DFT results

trigonal Rb₂KRhCl₆ (11-20) (P-3m1, No. 164) (10.5 Å film) was studied in DFT-PBEsol, where its surface energy equals 0.14 J/m2. Within DFT (r2SCAN), neutral V_Zn (site 3 of 4) in monoclinic Mg₄Zn₄S₇Se (Pm, No. 6) (32-atom cell) is found to have a theoretical widest gap near the Fermi level of 2.340 eV and a theoretical gap between filled and empty levels of 0.159 eV. Within r²SCAN+rVV10, tetragonal Ti₄NiCu (P4/mmm, No. 123) is found to have a density of states within about 0.4 eV of the Fermi level of 0.713 states/eV per atom. Within DFT (r2SCAN), Bi substituting for Sb in ScZn2SbO6 (R3) (1 in 4) is found to have a lattice constant a of 5.252 Å, a lattice constant c of 14.11 Å, a mean distance from the doped site to its 6 nearest neighbours of 2.092 Å and a change in volume per atom of 1.308 %. Within r²SCAN+rVV10, Na substituting for Bi in MgBi2O6 (P42/mnm) (1 in 8) is found to have a substitution energy of 6.40 eV. Within PBEsol+DMFT, Cl_S (site 4 of 4) in monoclinic Zr₂TiVS₈ (P2/m, No. 10) (1 in 16) (remark: doubtful: differences from other cells or methods may come from unequal k-meshes, smearings or other settings) is found to have a largest lasting moment of a d shell in the paramagnet of 1.926 μB and a largest instantaneous moment of a d shell of 2.351 μB. Within DFT (r2SCAN), Hf_La in tetragonal La₂Pt₃Ga₄Al (P-4m2, No. 115) (1 in 8) (remark: doubtful) is found to have a substitution energy of 1.93 eV. Neutral Te_W (next to 5 S and 1 Te) in monoclinic W₂S₃Te (P2/m, No. 10) (24-atom cell, from the pure elements) was studied in r²SCAN+D3(BJ), where its formation energy equals 5.80 eV. A15 Cr3Pt (Pm-3n) was studied in DFT (LDA), where its density of states within about 0.4 eV of the Fermi level equals 1.364 states/eV per atom. Within DFT (r2SCAN), hexagonal MoNi₂ (P6/mmm, No. 191) is found to have a density of states within about 0.4 eV of the Fermi level of 1.068 states/eV per atom. Within DFT (r2SCAN), N_O (3-fold site) in rhombohedral TbC₃O₆H₃ (R3m, No. 160) (16.7% N) is found to have a density of states within about 0.4 eV of the Fermi level of 0.087 states/eV per atom, a spin polarisation near the Fermi level of -99.99 %, a net spin moment of the cell of 7 μB and a largest spin moment on one atom of 5.916 μB. Within PET-MAD-S 1.6 (machine-learned potential), tetragonal Mg₉InGa₂ (P4/mmm, No. 123) is found to have a formation energy of -0.10 eV/atom. Within DFT-PBEsol, the (0001) surface of C40 NbSi2 (P6222) (8.8 Å film) is found to have a work function of 4.05 eV. In experiments on NbSi2 (P6222), the work function is 4.19 eV (298 K). monoclinic NbSn₂Se₃S₃ (Cm, No. 8) was studied in r²SCAN+D3(BJ)-ATM, where its density of states within about 0.4 eV of the Fermi level equals 0.241 states/eV per atom and its energy of mixing from NbSn2S6 and NbSn2Se6 in the C2/m structure equals -8.132 meV/atom. monoclinic Sc₄CN (C2/m, No. 12) was studied in MACE-MPA-0 (machine-learned potential), where its shear modulus (Hill average) equals 60.72 GPa, its Young's modulus (Hill average) equals 150.2 GPa, its Poisson's ratio (Hill average) equals 0.237, its longitudinal speed of sound in a polycrystal equals 7.183 km/s, its transverse speed of sound in a polycrystal equals 4.219 km/s and its elastic Debye temperature equals 544.7 K. cubic LaPo (Fm-3m, No. 225) was studied in hybrid DFT (HSE06), where its theoretical band gap equals 0.00 eV. KAgRuCl6 (P312) was studied in r²SCAN+rVV10, where its theoretical widest gap near the Fermi level equals 1.210 eV and its theoretical gap between filled and empty levels equals 0.000 eV. Within DFT-PBEsol, Ga_Al (next to 8 Al, 2 Sc and 2 Ti) in tetragonal ScTiAl₆ (P4/mmm, No. 123) (1 in 24) is found to have a density of states within about 0.4 eV of the Fermi level of 0.421 states/eV per atom. monoclinic In₂Al₂PSb₃ (010) (Cm, No. 8) (10.9 Å film) was studied in BEEF-vdW, where its ionization potential equals 5.11 eV. Within LDA+SOC, Ba_Mg in cubic MgRh₂ (Fd-3m, No. 227) (1 in 8) is found to have a density of states within about 0.4 eV of the Fermi level of 0.996 states/eV per atom. Within DFT-PBEsol, Mn_W (next to 6 Si, 2 Ti and 4 W) in orthorhombic W₂Ti₃V₃Si₈ (Pmm2, No. 25) (1 in 4) is found to have a substitution energy of -0.39 eV. Cd_Cu in rhombohedral CuF₃ (R-3c, No. 167) (1 in 8) was studied in PET-MAD-S 1.6 (machine-learned potential), where its substitution energy equals -1.33 eV. orthorhombic Y₂Sc₂BiTe₃ (Cmmm, No. 65) was studied in DFT (LDA), where its formation energy equals -1.22 eV/atom. Within PET-MAD-S 1.6+D3(BJ) (machine-learned potential), monoclinic Cs₂NH₅ (Cm, No. 8) is found to have a shear modulus (Hill average) of 4.36 GPa, a Young's modulus (Hill average) of 11.37 GPa, a Poisson's ratio (Hill average) of 0.303, a longitudinal speed of sound in a polycrystal of 2.263 km/s, a transverse speed of sound in a polycrystal of 1.203 km/s and an elastic Debye temperature of 148.4 K. Within DFT (r2SCAN), Ta8VN9 (R3m) (close pair) is found to have a lattice constant a of 8.756 Å, a lattice constant c of 17.17 Å and a shortest distance between the two V atoms of 2.798 Å. Within PET-OMat-S (machine-learned potential), tetragonal Mg₆RhAg (100) (I4/mmm, No. 139) (6.8 Å film) is found to have a surface energy of 0.83 J/m2. Within r²SCAN+SOC, rhombohedral Ta₆V₇ (R-3m, No. 166) (remark: doubtful: it includes the strain energy of another functional's geometry) is found to have a formation energy of -0.10 eV/atom. hexagonal Laves phase MgIr₂ (10-10) (4.5 Å film) was studied in optPBE-vdW, where its density of states within about 0.2 eV of the Fermi level equals 0.764 states/eV per atom. The (100) surface of MgLaRhSi2 (I-4m2) (10.3 Å film) was studied in HISS, where its work function equals 3.67 eV. Within PBEsol+D3, Sn substituting for P (site 1 of 5) in Ga5AlP5As (P3m1) (1 in 15) (remark: doubtful: it includes the strain energy of another functional's geometry) is found to have a substitution energy of 1.79 eV. Zn_Li (next to 1 As, 3 Li and 2 Sb) in orthorhombic Cs₂Li₄AsSb (Pmm2, No. 25) (1 in 16) was studied in SOGGA (remark: doubtful), where its substitution energy equals 1.14 eV. D019 Ti₃Al (10-10) (14.8 Å film) was studied in DFT (r2SCAN), where its mean distance to the nearest neighbour equals 2.775 Å, its distance between the film's outermost nuclei equals 13.06 Å and its shortest distance between two atoms equals 2.716 Å.